Q: What does r2SCAN+rVV10 give for the reaction C4H10N* → C4H9* + HN* at a full inhibitor layer of butylamine (bound by BuNH2 → C4H10N* + ½ H2; 6.1 per nm²) on bare Cu(111) (1.48 nm² cell)?
A: The Bader net atomic charge of the reacting Cu at the saddle point is 0.34 e, the Bader net atomic charge of the reacting C at the saddle point is -0.10 e and the Bader net atomic charge of the reacting N at the saddle point is -1.08 e.